DFT results

- BaCu4Al8 (I4/mmm): r²SCAN real part of the relative permittivity at 633 nm -5.2, imaginary part of the relative permittivity at 633 nm 36